Computed values

TaNb3As4O4 in Cm by DFT-PBEsol → lowest optical phonon at the zone centre (negative if imaginary) -44.18 cm⁻¹
Ca2PtIn in P4/mmm by rev-vdW-DF2 → lowest optical phonon at the zone centre (negative if imaginary) 73.00 cm⁻¹
TeO2 in C2, at a pressure of 3 GPa by DFT-PBEsol → lowest optical phonon at the zone centre (negative if imaginary) 119.0 cm⁻¹, mean lattice thermal conductivity at 300 K 3.076 W/(m K), mean lattice thermal conductivity at 300 K with a single isotope of each element 3.088 W/(m K) [measured: TeO2 (paratellurite, P41212) at ambient pressure: thermal conductivity = 3 W/(m K) (single crystal)]
LiScNiSi in F-43m, biaxially strained by +1.2% in the (001) plane by DFT-PBEsol → lowest optical phonon at the zone centre (negative if imaginary) 209.2 cm⁻¹
ScGa2 in Cmcm by PET-OMAD-S (machine-learned potential) → lowest optical phonon at the zone centre (negative if imaginary) 62.63 cm⁻¹
La2RhPd in P4/mmm by DFT-PBEsol → lowest optical phonon at the zone centre (negative if imaginary) 44.77 cm⁻¹
ordered CuIn0.5Al0.5SSe in C2 by DFT-PBEsol → lowest optical phonon at the zone centre (negative if imaginary) 60.57 cm⁻¹
CsBa2TaO5 in Immm, same cell size and shape as RbBa2TaO5 by DFT-PBEsol → lowest optical phonon at the zone centre (negative if imaginary) 66.24 cm⁻¹, mean electronic relative permittivity 4.412, long-wavelength refractive index (mean over directions) 2.101